r²SCAN + spin-orbit coupling run on CaZnZr₂N₄ (Cmcm) finished: VB spin splitting = 0.00 meV, k-linear spin-splitting coefficient of the valence band = 0.00 eV Å, spin splitting ΔCB = 0.00 meV, spin-splitting coefficient αCB = 0.00 eV Å
DFT-r2SCAN run on ZrV4Mn5 (P4/mmm) finished: magnetization = 0.30 T, spin polarization at the Fermi level = -9 %
DFT-r2SCAN run on BaZn₂Sn₂O₇ (I4/mmm) finished: theoretical direct band gap deformation potential ∂Eg,dir/∂ln V = -10.6 eV, bulk modulus = 162 GPa
r²SCAN+rVV10 run on Tl₃Ce₂US₆ (C2/m) finished: volume per atom = 27.8 A^3/atom
DFT-HSE06 run on Sc₂Te (I4/mmm) finished: highest Sc on-site moment magnitude within atom-centered spheres = 0.46 μB
r²SCAN+rVV10 run on RbAs₄O₆At (P6/mmm) finished: As–O nearest-neighbor distance = 1.81 Å, Rb–O nearest-neighbor distance = 3.13 Å, As–At nearest-neighbor distance = 3.66 Å
r²SCAN+rVV10 run on HfVAt₆ (P-31m) finished: energy above hull (E_hull) = 0.0 meV per atom, theoretical density = 7.73 g/cm³, energy of formation including the spin-orbit interaction = -0.562 eV/atom
DFT-r2SCAN run on Sr₃Pt₇Au₂ (R-3m) finished: ε2^inter(0.5 eV) = 53, ε2^inter(0.75 eV) = 24, ε2^inter(1 eV) = 30, ε2^inter(1.25 eV) = 38, ε2^inter(1.5 eV) = 35, ε2^inter(2 eV) = 22
DFT-r2SCAN run on W₄SiB (P4/mcc) finished: average atomic basin volume of tungsten from Bader analysis = 14.6 Å^3, average atomic basin volume of silicon from Bader analysis = 12.4 Å^3, average atomic basin volume of boron from Bader analysis = 9.1 Å^3
r²SCAN+rVV10 run on Na₂PaPuTe₄ (P2/m) finished: (ρλ)_max (worst transport axis) = 157 ×10⁻¹⁶ Ω m², current spin polarization = 100 %
DFT-r2SCAN run on BaLaPt₂Zn₂ (P-3m1) finished: real part of the relative permittivity at 633 nm = -9.1, imaginary dielectric function ε2(633 nm) = 13
DFT-r2SCAN run on ScPd7Sb2 (I4/mmm) finished: ε2^inter(0.5 eV) = 40, ε2^inter(0.75 eV) = 34, ε2^inter(1 eV) = 33, ε2^inter(1.25 eV) = 23, ε2^inter(1.5 eV) = 28, ε2^inter(2 eV) = 28
DFT-r2SCAN run on MgPtGa (P6₃/mmc) finished: Pt–Ga nearest-neighbor distance = 2.52 Å, Mg–Pt nearest-neighbor distance = 2.92 Å
DFT-r2SCAN run on SrPtSbO₆ (P312) finished: unscreened intraband plasma energy = 0.93 eV, minimum principal-axis bare plasma energy ħω_p,min = 0.82 eV, energy of the lowest-lying plasmon = 0.91 eV, transparency bandwidth above the plasmon resonance = 0.23 eV, total solar absorptance of an opaque surface = 85 %, VLT (10 nm film) = 92 %
DFT-r2SCAN run on NiPt2Sn4 (C2/m) finished: mean Bader charge on nickel atoms = -0.29 e, mean Bader charge on platinum atoms = -1.09 e, mean Bader charge on tin atoms = 0.62 e
DFT-r2SCAN run on AgMnTiS₄ (Imma) (remark: metallic, and in good metals electrons carry most of the heat) finished: bulk modulus divided by modulus of rigidity = 4.05, longitudinal elastic wave velocity (vl) = 5.05 km/s, transverse sound velocity = 2.18 km/s, vm = 2.46 km/s, θD = 272 K, minimum lattice thermal conductivity κ_min = 0.72 W/m·K
DFT-r2SCAN run on NaMoO3(IO3) (P21) finished: conduction-band effective mass = 0.94 m_0
DFT-r2SCAN run on Zr₂Fe₅AlB₂ (Pbam) finished: magnetic moment per atom = 0.00 μB per atom
DFT-r2SCAN run on HfTaMn₂Ir₂Al₂ (P-4m2) finished: Mn spin moment magnitude (with SOC) = 3.46 μB
DFT-r2SCAN run on La₃(BO₃)S₃ (P-1) finished: energy separation ΔE to the next valence band = 0.13 eV
DFT-r2SCAN run on Ca₅Si₃ (I4/mcm) finished: ε2^inter(0.5 eV) = 3.7, ε2^inter(0.75 eV) = 3.7, ε2^inter(1 eV) = 6.7, ε2^inter(1.25 eV) = 7.4, ε2^inter(1.5 eV) = 9.9, ε2^inter(2 eV) = 13
r²SCAN+U run on Fr2UBr6 (Fm-3m) finished: magnetic moment per atom = 0.22 μB per atom
DFT-r2SCAN run on Li₃AuHg₂In₃ (P-62m) finished: (ρλ)_max (worst transport axis) = 14.8 ×10⁻¹⁶ Ω m²
DFT-r2SCAN run on Mg₆GaBi (Amm2) finished: volume per atom = 22.6 A^3/atom
DFT-r2SCAN run on Ba₃MgIrO₆ (R-3c) finished: electron effective mass mn* (density of states) = 6.6 m_0, effective density of states in the conduction band at 300 K = 4.2e+20 per cm³, energy separation to the next conduction band of the same spin = 0.00 eV, separation between Ec↑ and Ec↓ = 2.68 eV, effective mass of holes = 2.8 m_0, valence-band density-of-states effective mass = 2.2 m_0
r²SCAN+rVV10 run on Ce2GeAt2 (P-3m1) finished: Vzz(Ge) = 0.37 ×10²¹ V/m², Ge quadrupolar asymmetry parameter ηQ = 0.34, magnitude of CQ(Ge) = 1.75 MHz, highest pure quadrupole resonance frequency of germanium = 0.289 MHz, Vzz(At) = 6.51 ×10²¹ V/m², At quadrupolar asymmetry parameter ηQ = 0.01
DFT-r2SCAN run on KTaCl2F4 (P42/mcm) finished: volume per atom = 21.6 A^3/atom
DFT-r2SCAN run on Y2Sc3Ni2 (C2/m) finished: Y 4d partial density of states at the Fermi level per eV per Y atom = 1.25, Sc 3d partial density of states at the Fermi level per eV per Sc atom = 0.97, Ni 3d partial density of states at the Fermi level per eV per Ni atom = 0.28
DFT-r2SCAN run on Li₂Pb₉(P₄O₁₃)₂(P₂O₇)₂ (P-1) finished: theoretical VBM–CBM gap = 4.43 eV
r²SCAN+rVV10 run on BaSrTeSe (R3m) finished: electron mass m* in the basal (ab) plane = 0.39 m_0, electron mass parallel to the c-axis = 0.40 m_0
DFT-r2SCAN run on ScHfB4 (P6/mmm) finished: electronic density of states at the Fermi level N(EF) = 0.21 per eV per atom
r²SCAN+rVV10 run on La₆ScSe₈ (Fm-3m) finished: electronic density of states at the Fermi level N(EF) = 0.50 per eV per atom